Computed values

BaSrGe$_{4}$As$_{4}$ (P2/m); HSE; theoretical bandgap energy 0.15 eV
magnesium carbide MgC$_{2}$ (C2/m); DD-r²SCANH; theoretical smallest direct gap 5.734 eV
Kr (Pm$\bar{3}$n), 1.5 GPa; HSE06+D3; volume 41.2 Å3/atom
Mg$_{3}$BN$_{3}$ (P6$_{3}$/mmc); r²SCAN (remark: without LO-TO splitting); ω$_{max}$(Γ) 1849 cm-1
RuCu (Pmma); r²SCAN+rVV10 (remark: doubtful); density of states N(E) averaged over approximately E$_{F}$ ± 0.2 eV 0.893 states/eV per atom; mean magnitude of the group velocity on the Fermi surface 3.147 10⁵ m/s
tungsten silicide WSi (P2$_{1}$3); MS1; volume 14.2 Å3/atom
NbMo$_{5}$W$_{2}$ intermetallic (P$\bar{4}$m2); vdW-DF3-opt2; density of states N(E) averaged over approximately E$_{F}$ ± 0.4 eV 0.678 states/eV per atom
HfNb$_{2}$Au$_{9}$ intermetallic (P$\bar{3}$m1); TM (remark: doubtful: it includes the strain energy of another functional's geometry); ΔH$_{f}$ 0.11 eV atom⁻¹
Na2BaS2 (I4/mmm); r²SCAN0; theoretical bandgap energy 4.26 eV
ZrAu$_{4}$Ag intermetallic (C2/m); AM05 (remark: doubtful: the cells may differ in a second way, such as a distortion that only some of them made, so their differences needn't come from the stated change); density of states N(E) averaged over approximately E$_{F}$ ± 0.2 eV 0.471 states/eV per atom
SrInBi$_{2}$ intermetallic (C2/m); PET-MAD-S 1.6 (machine-learned potential); volume 31.2 Å3/atom
indium aluminum selenide InAlSe$_{2}$ (C2/c); HSE; theoretical bandgap energy 0.96 eV
potassium lithium zinc selenide KLiZnSe$_{2}$ (I$\bar{4}$m2); PET-OMat-S (machine-learned potential) (remark: without LO-TO splitting); ω$_{max}$(Γ) 360 cm-1
lithium barium antimonide Li$_{4}$BaSb$_{2}$ (R$\bar{3}$m); GGA-PBEsol; conduction-band effective mass 0.37 mₑ
rubidium palladium mercury chloride Rb$_{2}$PdHg$_{2}$Cl$_{8}$ (C2/m), under +1.5% shear between [010] and [001]; GGA-PBEsol (remark: without LO-TO splitting); ω$_{max}$(Γ) 341 cm-1
lead indium oxide Pb$_{2}$In$_{2}$O$_{5}$ (P4/mmm), fixed Ba$_{2}$In$_{2}$O$_{5}$ cell; MACE-MPA-0 (machine-learned potential) (remark: without LO-TO splitting); ω$_{max}$(Γ) 579 cm-1
potassium neodymium selenide KNdSe$_{2}$ (R$\bar{3}$m); r²SCAN (remark: without LO-TO splitting); ω$_{max}$(Γ) 171 cm-1
Ba$_{2}$GeSe$_{4}$ (Ama2); r²SCAN+SOC; theoretical bandgap energy 2.14 eV
zinc-blende AlAs (F-43m), +0.5% biaxial strain in the (111) plane; GFN1-xTB (tight binding); strain energy 0.415 meV atom⁻¹; mean biaxial stress (tension positive) 0.622 GPa
NaIrS2 (P-3m1); HISS; volume 17.8 Å3/atom
Ca$_{2}$CuAl$_{3}$ intermetallic (R$\bar{3}$m); GGA-PBEsol; intrinsic resistivity at 300 K 15.9 uOhm cm
CuSbF$_{6}$ (R$\bar{3}$); r²SCAN; lowest optical phonon frequency at Γ (imaginary shown as negative) 64.08 cm-1
B$_{4}$PBiSb$_{2}$ (R3m); PET-OMAD-S (machine-learned potential); lowest optical phonon frequency at Γ (imaginary shown as negative) 50.96 cm-1
Ba2Y2O5 (C2/m), -4.5% uniaxial strain along [100]; GGA-PBEsol; theoretical bandgap energy 2.69 eV